SrBi₂IrO₆ (P2₁/c, #14); r2SCAN; Vzz(Sr) -11.9 ×10²¹ V/m²; (Vxx − Vyy)/Vzz at the Sr site 0.45; Sr NQCC (absolute value) 88.1 MHz; highest zero-field quadrupole resonance frequency of the Sr nuclei 14.4 MHz; Vzz(Bi) -39.0 ×10²¹ V/m²; (Vxx − Vyy)/Vzz at the Bi site 0.84
ZrMn4Pt15 (P4/mmm); r2SCAN; ρλ along the worst axis 17.3 ×10⁻¹⁶ Ω m²; spin polarization of the current 5 %
PbCdO3 (R-3); r2SCAN shifted to the HSE06 gap; theoretical onset–gap separation (E_onset − E_gap) 0.60 eV; optical absorption edge at 10 μm⁻¹ (direct transitions only) 2.46 eV; coefficient of direct absorption for 589 nm light 6.1 per μm; maximum theoretical PV efficiency for a 0.5-micrometer-thick absorber (direct absorption only) 20.7 %
SrY₄S₆ (Cmcm, #63); r2SCAN; spectral position of the reflectivity minimum 520 nm; dip reflectivity R_dip 7 %
C6H12N2S2 (P21/c); r2SCAN+rVV10; conduction-band density-of-states effective mass 4.8 m_e; effective density of states at the conduction band edge at 300 K 2.6e+20 per cm³; ΔE to next CB 0.00 eV; hole eff. mass 2.2 m_e; valence-band density-of-states effective mass 2.1 m_e; effective density of states in the valence band at 300 K 7.8e+19 per cm³
ScMg2Ir (Cmcm); r2SCAN; interband imaginary permittivity ε″ at 0.5 eV 46; interband imaginary permittivity ε″ at 0.75 eV 41; interband imaginary permittivity ε″ at 1 eV 24; interband imaginary permittivity ε″ at 1.25 eV 21; interband imaginary permittivity ε″ at 1.5 eV 17; interband imaginary permittivity ε″ at 2 eV 13
TaHS (P3̄m1, #164); r2SCAN+rVV10; formation enthalpy -0.8 eV per atom
C₅H₅ClN₂ (P2₁/c, #14); r2SCAN+rVV10 shifted to the HSE06 gap; principal refractive index at 589 nm (axis inclined 17° to c) 1.79; real part of the refractive index for E ∥ b at 589 nm 1.86; n (λ = 589 nm, E at 17° to a) 1.93
BaIn2Sb (P4mm); r2SCAN+rVV10; formation enthalpy -0.6 eV per atom
TlRhCl6 (C2); r2SCAN + SOC; SOC-induced valence-band spin splitting 10 meV; spin splitting ΔCB 0.00 meV; linear spin-splitting coefficient of the conduction band 0.05 eV Å
Ti₂Fe₃Sn (P6₃/mmc, #194); r2SCAN; interband imaginary permittivity ε″ at 3 eV 16; interband imaginary permittivity ε″ at 5 eV 5.9
MnInSn₂Se₄ (P2/m, #10); r2SCAN+rVV10; barycentre of the filled part of the Sn 5s band referenced to the Fermi energy -6.52 eV; 5p orbital population per Sn atom (occupied states) 1.7; 4p orbital population per Se atom (occupied states) 4.6; barycentre of the filled part of the Se 4p band referenced to the Fermi energy -3.85 eV